compound, symmetry, case, lab value, method, remark, result
BaCa4Cd, No. 123, -, -, PET-OMAD-S (machine-learned potential), without LO-TO splitting, ω_max(Γ) 160 cm-1
La2ScInN, No. 123, -, -, TM, -, volume per atom 24 Å3/atom
Ru2Al2Ge, P-3m1, -, -, PBEsol, -, ΔE_f -0.4 eV/atom
K2Mg2SbP, P4mm, 1 + 1 superlattice, -, PET-OMAD-S (machine-learned potential), -, "lattice thermal conductivity (κ_xx + κ_yy + κ_zz)/3 at 300 K 1.833 W m-1 K-1; phonon thermal conductivity perpendicular to the c-axis at 300 K 2.294 W m-1 K-1; c-axis lattice thermal conductivity at 300 K 0.913 W m-1 K-1; isotopically pure lattice thermal conductivity κ_pure at 300 K, averaged over x, y and z 1.852 W m-1 K-1"
Ba3HfZrTiO9, No. 156, "+2% (0001) biaxial strain, out-of-plane dimension fixed", -, HSE06, -, nearest-neighbor distance averaged over all atoms 2.223 Å; shortest bond length from Ti to its first coordination sphere 2.007 Å; longest Ti–X distance (X = first-shell neighbor) 2.020 Å
TiMo2Ir, No. 216, at the lattice parameters of TiMo2Al, -, MS1, -, electronic DOS in a window of about ±0.2 eV centered on the Fermi energy 0.779 states/eV per atom; mean magnitude of the group velocity on the Fermi surface 3.378 10⁵ m/s
In4AlN5, No. 160, uniaxial strain ∥ [1-100]: -4.5%, -, PET-OMat-S (machine-learned potential), without LO-TO splitting, ω_max(Γ) 727 cm-1
CuBiHfS4, No. 74, -, -, HSE06, -, calculated bandgap energy 1.3 eV
Hg2AtBr3, No. 8, -, -, PET-MAD-S 1.6+D3(BJ) (machine-learned potential), -, G_Hill 4.93 GPa; E_VRH 12.75 GPa; highest Γ-point phonon frequency of the simulation cell 231.6 cm-1; energy relative to the composition-weighted average of HgAt2 and HgBr2 in their Cmc21 forms 11.70 meV/atom; polycrystalline Poisson's ratio ν (Hill average) 0.292
Ir2ZnAl, No. 123, -, -, HSE06, -, bulk modulus K 240 GPa
CaNi2PdZn2, P-3m1, -, -, HSE03, without LO-TO splitting, ω_max(Γ) 232 cm-1
AlB2, P6/mmm, -, "formation enthalpy = -67 kJ/mol, or -0.231 eV/atom (hexagonal)", HSE06, -, ΔE_f -0.1 eV/atom
Sc6Pt4AlGa, No. 12, -, -, PBEsol, -, calculated bandgap energy 0.0 eV
monoclinic Cu2SiS3, Cc, "+3.6% uniaxial strain along [001], other dimensions held", -, r²SCAN, doubtful, static dielectric constant ε_0 10
GeSi9C2, No. 25, -, -, GFN1-xTB (tight binding), -, bulk modulus K 116 GPa
LaRu2Ge2N, Fmmm, -, -, r²SCAN, -, calculated density 7.960 g/cm^3; nearest-neighbor distance averaged over all atoms 2.215 Å; average nearest-neighbor distance for germanium atoms 1.867 Å
MgMnC2O6, No. 148, -0.5% (10-10) biaxial strain, -, PET-OMat-S (machine-learned potential), -, volume per atom 10 Å3/atom
CoRu3Pd4Si4, No. 121, -, -, BEEF-vdW, -, electronic DOS in a window of about ±0.4 eV centered on the Fermi energy 0.907 states/eV per atom; near-E_F spin polarization -16.92 %; largest atomic spin magnetic moment 0.872 Bohr magnetons
Ca2MgY, No. 99, -, -, r²SCAN, -, ΔE_f 0.0 eV/atom
CuHg2GaTe4, I-4, -, -, PET-OMat-S (machine-learned potential), -, "min. optical phonon freq. at Γ (imag. as negative) 27.19 cm-1; lattice thermal conductivity (κ_xx + κ_yy + κ_zz)/3 at 300 K 1.293 W m-1 K-1; phonon thermal conductivity perpendicular to the c-axis at 300 K 1.308 W m-1 K-1; c-axis lattice thermal conductivity at 300 K 1.262 W m-1 K-1; isotopically pure lattice thermal conductivity κ_pure at 300 K, averaged over x, y and z 1.297 W m-1 K-1"
Cs2ZnSnTe4, No. 121, -, -, PET-OMat-S (machine-learned potential), -, elastic stiffness coefficient c44 5.09 GPa; polycrystalline Poisson's ratio ν (Hill average) 0.262; longitudinal wave speed c_L in a polycrystal 2.201 km/s; polycrystalline transverse sound velocity 1.250 km/s; Debye temperature derived from elastic moduli 120.4 K
CsK2RbAu2P2, No. 6, +2% (001) biaxial strain, -, HSE06, without LO-TO splitting, ω_max(Γ) 300 cm-1
Zr6GaAl, No. 187, -, -, vdW-DF-cx, -, ΔE_f -0.3 eV/atom
HfSc3Ta4Ga4, No. 107, -4.5% axial strain along [100] at fixed cross-section, -, HSE06, -, calculated bandgap energy 0.0 eV
Mg2SeTe, No. 160, -, -, GLLB-SC, -, calculated bandgap energy 3.7 eV
L12 MnNi3, No. 221, uniaxial strain ∥ [110]: +2%, "unstrained MnNi3 (Pm-3m): ordered moment = 3.2 μB (for Mn, ordered alloy)", optB88-vdW, -, electronic DOS in a window of about ±0.2 eV centered on the Fermi energy 1.086 states/eV per atom; mean magnitude of the group velocity on the Fermi surface 2.449 10⁵ m/s; near-E_F spin polarization 3.44 %; largest atomic spin magnetic moment 3.191 Bohr magnetons; E(ε) − E(0) 3.001 meV/atom; uniaxial stress (tension positive) 4.211 GPa
TlInCd2F4Cl2, I4mm, -, -, r2SCAN+rVV10, -, bulk modulus K 48 GPa
BaCdSn, P63/mmc, -, -, HSE06, -, bulk modulus K 34 GPa
ScBr2Cl, P1, -, -, rVV10, -, ΔE_f -2.1 eV/atom
chalcopyrite cadmium silicon phosphide, -, -, -, r²SCAN, -, volume per atom 21 Å3/atom
CdZn4SeTe4, Imm2, -, -, PBEsol, -, bulk modulus K 51 GPa
Sc3In4Si2, No. 189, -, -, PBEsol, -, electrical resistivity at 300 K 74 μΩ·cm